{"formula": "calcium aluminum phosphide (Ca3AlP3)", "sg": "Pnma", "case": "v_Al center, at the defect's most favorable μ limit", "xc": "r²SCAN with HSE06 band edges", "remark": "further charges may be stable", "defect formation energy at mid-gap [eV]": 2.27}
{"formula": "BaMo4O16P2", "sg": "I-42m", "case": "Ba_i center, at the defect's most favorable μ limit", "xc": "r²SCAN with HSE06 band edges", "remark": "further charges may be stable", "defect formation energy at mid-gap [eV]": 3.28}